Calculated properties

We ran WC on ordered Hf<sub>0.5</sub>Ti<sub>0.5</sub> [C2/m, No. 12] (remark: doubtful: it includes the strain energy of another functional's geometry) and found that its ΔH<sub>mix</sub> from the P63/mmc end members Hf and Ti is 37.35 meV atom⁻¹.